First-principles data

crystal & case & theory & remark & energy relative to the polar o-phase (Pca2_1) [meV per formula unit] \\
\hline
antipolar orthorhombic Pbca Hf₀.₅Zr₀.₅O₂ with a strontium cation fraction of 9.38% and a compensating oxygen-vacancy concentration of 4.69% of O sites & fully relaxed, single Zr₁₅Hf₁₄Sr₃O₆₁ SQS & HSE06 on r²SCAN+rVV10 geometries & not checked against measurements & -24.2 \\
non-polar orthorhombic (Pbcn) HfO2 with Ce on 12.5% of the cation sites, with the dopants filling adjacent cation planes in turn, normal to the polar phase's b axis & Hf₂₈Ce₄O₆₄ supercell, zero stress & r²SCAN+rVV10 & not checked against measurements & 55.7 \\
orthorhombic Hf₀.₅Zr₀.₅O₂ (Pbcn, nonpolar) doped with 6.25 cation% Ga and 3.12 anion% F & fully relaxed, single Hf₁₅Zr₁₅Ga₂O₆₂F₂ SQS & HSE06 on r²SCAN+rVV10 geometries & not checked against measurements & 12.2 \\
cation-anion co-doped m-HfO₂ (P21/c), Sc on 6.25% of cation sites, F on 3.12% of anion sites & fully relaxed, single Hf₃₀Sc₂O₆₂F₂ SQS & DFT-PBEsol & not checked against measurements & -59.3 \\
antipolar Pbca ZrO₂ co-doped with 3.12% Gd and 3.12% Sc on the cation sublattice and charge-compensated by 1.56% vacancies on the O sublattice & fully relaxed, single Zr₃₀GdScO₆₃ SQS & HSE06 on r²SCAN+rVV10 geometries & not checked against measurements & -3.4 \\
non-polar orthorhombic (Pbcn) HfO2 with La on 6.25% of the cation sites and compensating vacancies on 1.56% of the O sites, with the dopants filling adjacent cation planes in turn, normal to the polar phase's c axis & Hf₃₀La₂O₆₃ supercell, zero stress & DFT (r2SCAN) & not checked against measurements & 20.9 \\
P21/c ZrO₂ with 18.8% of the cations replaced by Sm, charge-balanced by O vacancies at 4.69% site concentration & fully relaxed, single Zr₂₆Sm₆O₆₁ SQS & HSE06 on r²SCAN+rVV10 geometries & not checked against measurements; the polar phase is strongly distorted & -14.6 \\
antipolar orthorhombic (Pbca) Hf₀.₅Zr₀.₅O₂ where Ge occupies 6.25% of the cation sites and uncompensated vacancies occupy 3.12% of the O sites & fully relaxed, single Hf₁₅Zr₁₅Ge₂O₆₂ SQS & r²SCAN+rVV10 & not checked against measurements & -7.7 \\
tetragonal Hf₀.₅Zr₀.₅O₂ in P42/nmc with Al at 6.25% and Y at 6.25% of the cation sites and O vacancies at 3.12% of the O sites for charge neutrality & fully relaxed, single Hf₁₄Zr₁₄Al₂Y₂O₆₂ SQS & DFT (LDA) & the same calculation in r2SCAN+rVV10 missed its lab check; the tetragonal cell is distorted, and is tetragonal only on average & -57.5 \\
tetragonal (P42/nmc) phase of Hf₀.₅Zr₀.₅O₂ doped with Sb on 12.5% of cation sites, with 3.12% of the O sites vacant for charge compensation & fully relaxed, single Hf₁₄Zr₁₄Sb₄O₆₂ SQS & HSE06 on r²SCAN+rVV10 geometries & the same calculation in r2SCAN+rVV10 missed its lab check; the tetragonal cell is distorted, and is tetragonal only on average & -13.3 \\
baddeleyite-type (P21/c) HfO₂ with Sc substituting 6.25% of the cations, dopant-compensating vacancies on 1.56% of the O sites and additional uncompensated vacancies on 1.56% of the O sites & fully relaxed, single Hf₃₀Sc₂O₆₂ SQS & r²SCAN+rVV10 & not checked against measurements & -38.8 \\
antipolar Pbca Hf₀.₅Zr₀.₅O₂ co-doped with 6.25% La and 3.12% Ti on the cation sublattice and charge-compensated by 1.56% vacancies on the O sublattice & fully relaxed, single Zr₁₅Hf₁₄La₂TiO₆₃ SQS & DFT (r2SCAN) & not checked against measurements & -7.8 \\
Sc-Nb co-doped Pbcn HfO₂ (6.25 cat.% Sc, 6.25 cat.% Nb) & fully relaxed, single Hf₂₈Sc₂Nb₂O₆₄ SQS & r²SCAN+rVV10 & not checked against measurements & 56.5 \\
orthorhombic HfO₂ (Pbcn, nonpolar) with cation substitution levels of 3.12% Al and 3.12% Gd and a compensating O-site vacancy fraction of 1.56% & fully relaxed, single Hf₃₀AlGdO₆₃ SQS & DFT-PBEsol & not checked against measurements & 58.2 \\
tetragonal (P42/nmc) phase of Hf₀.₅Zr₀.₅O₂ doped with Ba on 3.12% of cation sites, with 1.56% of the O sites vacant for charge compensation & fully relaxed, single Zr₁₆Hf₁₅BaO₆₃ SQS & DFT (r2SCAN) & the same calculation in r2SCAN+rVV10 missed its lab check; the tetragonal cell is distorted, and is tetragonal only on average & 38.7 \\
antipolar orthorhombic Pbca HfO₂ with a barium cation fraction of 3.12% and a compensating oxygen-vacancy concentration of 1.56% of O sites & fully relaxed, single Hf₃₁BaO₆₃ SQS & DFT (LDA) & not checked against measurements & -17.9 \\